Simulation summary

| crystal | symmetry | theory | result |
|---|---|---|---|
| PaSr2P3 | C2/m, monoclinic | r²SCAN+rVV10 | m_h* (7° from a) 1.9 m_0; hole mass along the b-axis 2.6 m_0; hole effective mass at 7° from the normal to the ab plane 3.1 m_0 |
| C7H6ClN5Zn | Cc, monoclinic | r²SCAN+rVV10 | m_h* at 17° from [101] 0.93 m_0; m_h* at 7° from [10−1] 3.6 m_0 |
| MnCs3F6 | I4/mmm, tetragonal | r²SCAN+U | hole eff. mass (ab plane) 17 m_0; effective mass of holes in the c direction 1.0 m_0 |
| (C10H6)(C8H4N2) | P-1, triclinic | r²SCAN+rVV10 | m_h* at 2° from [101] 1.9 m_0; m_h* at 14° from [1−1−1] 36 m_0 |
| Ti2NdLiO6 | Pmc21, orthorhombic | r2SCAN | hole mass along the b-axis 3.3 m_0; effective mass of holes in the c direction 5.4 m_0; hole effective mass along [100] 9.1 m_0 |
| CsTbP4O12 | P21 | r2SCAN | hole mass along the b-axis 6.2 m_0; m_h* (4° from a) 18 m_0 |
| monoclinic SnK2Br6 | - | r²SCAN+rVV10 | hole mass 11° off the c-axis 2.4 m_0; hole mass along the b-axis 4.3 m_0; hole effective mass at 11° from the normal to the bc plane 4.6 m_0 |
| Na7Al(CO3)2(HCO3)2F4 | P-1 | r2SCAN | m_h* at 29° from [1−10] 28 m_0; m_h* at 16° from [1−1−1] 31 m_0 |
| NpAg2Ba2S5 | C2/m, monoclinic | r²SCAN+rVV10 | hole mass along the b-axis 0.53 m_0; hole mass 4° off the c-axis 1.8 m_0; hole effective mass at 4° from the normal to the bc plane 2.5 m_0 |
| Sr4Ba2N3I3 | P-3m1, trigonal | r²SCAN+rVV10 | hole eff. mass (ab plane) 7.0 m_0 |
| CeNCl | P4/nmm, tetragonal | r2SCAN | hole eff. mass (ab plane) 1.4 m_0; effective mass of holes in the c direction 32 m_0 |
| MgPbNa2O4 | P2/m, monoclinic | r2SCAN | m_h* (3° from a) 1.6 m_0; hole mass along the b-axis 5.5 m_0; hole effective mass at 3° from the normal to the ab plane 20 m_0 |